Task: estimate the r²SCAN result for a Vac_La⁰ center (next to 2 C, 1 N and 3 O) in La6CN2O3 [C2/m, No. 12] (36-atom cell).
Answer: density of states within about 0.4 eV of the Fermi energy 0.205 states/eV per atom

Task: estimate the GGA-PBEsol result for a vanadium substitutional on manganese in Mn-Cu-Ga compound MnCu2Ga [Fm-3m, No. 225] (1 in 8).
Answer: density of states within about 0.4 eV of the Fermi energy 0.413 states/eV per atom, spin polarisation of the electronic states near the Fermi level 6.77 %, total spin moment per cell 26.51 Bohr magnetons and largest single-site spin moment (m_max) 3.434 Bohr magnetons

Task: estimate the HSE06 result for a Sb_Ti⁰ center (13-fold site) in Ti6VSb2 (titanium vanadium antimonide) [P-62m, No. 189] (27-atom cell).
Answer: density of states within about 0.4 eV of the Fermi energy 0.678 states/eV per atom

Task: estimate the r2SCAN+SOC result for a S_C center in TiTaAlC (titanium tantalum aluminum carbide) [P-6m2, No. 187] (1 in 8).
Answer: density of states within about 0.4 eV of the Fermi energy 0.367 states/eV per atom

Task: estimate the vdW-DF2 result for the Sc-Ag-Cd compound Sc5Ag4Cd [P4/mmm, No. 123].
Answer: density of states within about 0.4 eV of the Fermi energy 1.205 states/eV per atom

Task: estimate the GGA-PBEsol result for a Vac_Pd⁰ center in Ti-Pt-Pd compound TiPtPd [Pnma, No. 62] (24-atom cell).
Answer: density of states within about 0.4 eV of the Fermi energy 0.680 states/eV per atom

Task: estimate the optB86b-vdW result for Zr3AuN [Pm-3m].
Answer: density of states within about 0.4 eV of the Fermi energy 0.709 states/eV per atom

Task: estimate the BEEF-vdW result for S substituting for N (next to 2 Hf and 4 Y) in Y4HfN5 [I4/m] (1 in 15).
Answer: density of states within about 0.4 eV of the Fermi energy 0.172 states/eV per atom

Q: What does HSE06 give for a N_O center in HfZr3O (hafnium zirconium oxide) [R-3m, No. 166] (1 in 7)?
A: The density of states within about 0.4 eV of the Fermi energy is 0.595 states/eV per atom.

Q: What does r2SCAN+SOC give for a Si_Al center (next to 6 Al, 2 Ir and 5 Pd) in Ir-Pd-Al compound IrPd3Al4 [R3, No. 146] (1 in 16)?
A: The density of states within about 0.4 eV of the Fermi energy is 0.342 states/eV per atom.

Q: What does optPBE-vdW give for a Sn_Pd⁰ center in Pd-Ag-Cu-Sn compound PdAgCu4Sn2 [Pm, No. 6] (32-atom cell)?
A: The density of states within about 0.4 eV of the Fermi energy is 0.280 states/eV per atom.

Q: What does r²SCAN give for a P_B center in MoB3 (molybdenum boride) [R-3m, No. 166] (1 in 24)?
A: The density of states within about 0.4 eV of the Fermi energy is 0.202 states/eV per atom.

Task: estimate the r²SCAN result for a C_i⁰ center in ordered Fe3Ge0.5Si0.5 [P4/mmm, No. 123] (32-atom cell).
Answer: density of states within about 0.4 eV of the Fermi energy 0.592 states/eV per atom, spin polarisation of the electronic states near the Fermi level -19.77 %, total spin moment per cell 54.64 Bohr magnetons and largest single-site spin moment (m_max) 2.537 Bohr magnetons

Q: What does GGA-PBEsol give for a Vac_F⁰ center in TiTl2FCl4 [P4/mmm, No. 123] (32-atom cell)?
A: The density of states within about 0.4 eV of the Fermi energy is 0.425 states/eV per atom, the spin polarisation of the electronic states near the Fermi level is 97.21 %, the total spin moment per cell is 5 Bohr magnetons and the largest single-site spin moment (m_max) is 0.939 Bohr magnetons.

Q: What does r²SCAN give for a Sc_Te⁰ center in Sc2SbTe [R3m, No. 160] (28-atom cell)?
A: The density of states within about 0.4 eV of the Fermi energy is 0.758 states/eV per atom.

Q: What does GGA-PBEsol give for the Sc-Rh-Sn compound ScRh2Sn [P4/mmm, No. 123]?
A: The density of states within about 0.4 eV of the Fermi energy is 0.563 states/eV per atom, the G_H is 62.15 GPa, the polycrystalline Young's modulus (Hill) is 166.4 GPa, the second-order elastic constant C11 is 233.9 GPa, the second-order elastic constant C12 is 137.2 GPa and the second-order elastic constant C13 is 144.6 GPa.

Q: What does r²SCAN give for P substituting for N (next to 6 Nb) in ZrNb3N4 [P-6m2] (1 in 16)?
A: The density of states within about 0.4 eV of the Fermi energy is 0.280 states/eV per atom.

Q: What does r2SCAN+SOC give for a Bi_Si center in Pd13Si2 (palladium silicide) [P-1, No. 2] (1 in 4)?
A: The density of states within about 0.4 eV of the Fermi energy is 0.814 states/eV per atom.

Task: estimate the vdW-DF2 result for a neutral B interstitial in EuRu2P2 [I4/mmm] (25-atom cell).
Answer: density of states within about 0.4 eV of the Fermi energy 1.071 states/eV per atom, spin polarisation of the electronic states near the Fermi level 68.24 %, total spin moment per cell 33.85 Bohr magnetons and largest single-site spin moment (m_max) 6.499 Bohr magnetons

Task: estimate the SOGGA11 result for Fe substituting for Co (site 1 of 2) in Ti3TaCo8 [P-4m2] (12.5% Fe).
Answer: density of states within about 0.4 eV of the Fermi energy 1.429 states/eV per atom, spin polarisation of the electronic states near the Fermi level -5.30 %, total spin moment per cell 1.579 Bohr magnetons and largest single-site spin moment (m_max) 0.851 Bohr magnetons

Task: estimate the MS-PBEl result for a Cd_Au center in Ca-Y-Au-Ag compound CaYAuAg [F-43m, No. 216] (1 in 8).
Answer: density of states within about 0.4 eV of the Fermi energy 0.651 states/eV per atom

Q: What does r²SCAN give for Zr2PdPt3Si4 (zirconium palladium platinum silicide) [C222, No. 21]?
A: The density of states within about 0.4 eV of the Fermi energy is 0.520 states/eV per atom and the mixing energy relative to ZrPt2Si2 and ZrPd2Si2 in the I4/mmm structure is -7.352 meV atom⁻¹.

Q: What does HSE06 give for a Zn_Ga⁰ center (site 3 of 3) in Ba2ZnGa4Ge3 (barium zinc gallium germanide) [P-4m2, No. 115] (30-atom cell)?
A: The density of states within about 0.4 eV of the Fermi energy is 0.251 states/eV per atom.

Q: What does r2SCAN+rVV10 give for a Vac_Ru⁰ center in Ti-Ru-Rh compound Ti2RuRh [Fm-3m, No. 225] (32-atom cell)?
A: The density of states within about 0.4 eV of the Fermi energy is 0.846 states/eV per atom.

Q: What does r²SCAN give for a Vac_Ta⁰ center (8-fold site) in Ta5BGe3 [P63/mcm, No. 193] (36-atom cell)?
A: The density of states within about 0.4 eV of the Fermi energy is 0.383 states/eV per atom.

Task: estimate the GGA-PBEsol result for Ga substituting for V in alpha-Sr2VO4 [I4/mmm] (1 in 5).
Answer: density of states within about 0.4 eV of the Fermi energy 0.256 states/eV per atom, spin polarisation of the electronic states near the Fermi level 59.29 %, total spin moment per cell 2.416 Bohr magnetons and largest single-site spin moment (m_max) 0.466 Bohr magnetons

Q: What does LDA give for Co3AgPd2Sb6 (cobalt silver palladium antimonide) [R-3, No. 148]?
A: The density of states within about 0.4 eV of the Fermi energy is 0.666 states/eV per atom.

Task: estimate the HISS result for a N_i⁰ center in Sc5BiTe4 (scandium bismuth telluride) [Immm, No. 71] (30-atom cell).
Answer: density of states within about 0.4 eV of the Fermi energy 0.456 states/eV per atom

Task: estimate the HSE06 result for an As_Ga⁰ center (site 1 of 2) in Ga2In2N3As [Cm, No. 8] (32-atom cell).
Answer: density of states within about 0.4 eV of the Fermi energy 0.080 states/eV per atom

Q: What does optPBE-vdW give for L12 Pt3Sn [Pm-3m]?
A: The density of states within about 0.4 eV of the Fermi energy is 0.358 states/eV per atom.

Q: What does r2SCAN-L give for a neutral Pt vacancy (5-fold site) in Ca2TaPt3Ge4 [P-4m2] (30-atom cell)?
A: The density of states within about 0.4 eV of the Fermi energy is 0.417 states/eV per atom.

Task: estimate the HSEsol result for a neutral V-on-Fe antisite in V2FeGa [Ama2] (32-atom cell).
Answer: density of states within about 0.4 eV of the Fermi energy 0.459 states/eV per atom